Simulation summary

WC predicts that In<sub>4</sub>GaP<sub>3</sub>Sb<sub>2</sub> (Imm2) has a theoretical band gap of 0.0 eV.

ωB97X gives the V<sub>H</sub><sup>0</sup> defect in LiF<sub>2</sub>H (P6<sub>3</sub>/mmc) (32-atom cell) a theoretical gap between filled and empty levels of 9.678 eV, a net spin moment of the cell of 1 μB and a largest spin moment on one atom of 0.461 μB.

SevenNet-l3i5 (machine-learned potential) gives the V<sub>Rh</sub><sup>0</sup> defect in AgRhF<sub>4</sub> (P2<sub>1</sub>/c) (24-atom cell, from the pure elements) a formation energy of 2.3 eV.

DFT (r2SCAN) predicts that PtNi6Sn (P-6m2) has a density of states within about 0.4 eV of the Fermi level of 1.095 states/eV per atom, a spin polarisation near the Fermi level of -56.58 % and a largest spin moment on one atom of 0.569 μB.

DFT-PBEsol predicts that Hg<sub>2</sub>SnSiAs<sub>4</sub> (I-4) has a lowest optical phonon at the zone centre (negative if imaginary) of 23.10 cm⁻¹.

GW (G0W0@HSE06) gives CdI2-type nickel dioxide a theoretical widest gap near the Fermi level of 2.767 eV and a theoretical gap between filled and empty levels of 2.767 eV.

HSE06+D3(BJ) predicts that V substituting for W (next to 5 S and 1 Te) in W3S4Te2 (Cm) (1 in 9) (remark: doubtful: it includes the strain energy of another functional's geometry) has a substitution energy of -0.2 eV.

optB88-vdW gives CsRbK<sub>4</sub>O<sub>2</sub>Cl<sub>2</sub> (P4/m) a volume of 28 Å³/atom.

DFT-PBEsol predicts that GaAl<sub>4</sub>N<sub>2</sub>P<sub>3</sub>(100) surface (I-4m2) (7.2 Å film) has an electron affinity of 4.3 eV.

r2SCAN+rVV10 predicts that the (110) surface of Co3CuAl2 (P4mm) (7.9 Å film) has a magnetic moment of 0.8 μB/atom.

OFR2 gives a neutral Ag vacancy (next to 6 Ag and 6 Cu) in Ag6Cu5Al (Amm2) (36-atom cell) a density of states within about 0.4 eV of the Fermi level of 0.317 states/eV per atom.

SevenNet-l3i5 (machine-learned potential) gives Mg2GeSi2O8 (C2/m) a formation energy of -2.4 eV/atom.